{"compound": "amorphous SiO₂ surface carrying 4.1 × 10¹⁴ OH/cm²", "system": "band of the torsion of OH bonded to Si (mixed with the motion of the slab's own bonds; skeletal bend at Si bonded to four O; the lower in wavenumber of 2 such; one mode per cell) at the reacting site after the step O-H* + Hf(NEtMe)4 → O-Hf(NEtMe)3* + HNEtMe, 1.5 nm² surface cell", "method": "r²SCAN+rVV10", "remark": "such values missed their lab check in r2SCAN+rVV10; one small patch, and a learned potential made the glass; the product may have lower forms; less sure, as it couples to atoms that were held", "harmonic vibrational frequency [1/cm]": 791}